Simulation summary

1. InGaZnO₄ (amorphous, low density, 5.53 g/cm³), Ga atom (with a share of the trapped electrons; neighbours O at 1.87, 1.88 and 1.92 Å; nearest metal Ga at 2.40 Å; 4.55 Å from the defect) at an O vacancy holding one H (charge -1; as H on metal; the missing O was bonded to 1 In and 2 Ga; nearest metals Ga at 1.6 Å, In at 2.1 Å, Ga at 2.5 Å, Zn at 3.4 Å and In at 3.5 Å): LAK on r2SCAN geometries (remark: such values missed their lab check; a learned potential made the glass; metals trap two of the electrons, and in HSE06 such forms are almost never as stable as charge +1; includes a lasting rearrangement of the glass) gallium-71 quadrupolar coupling C_Q -24.8 MHz, EFG asymmetry parameter η 0.58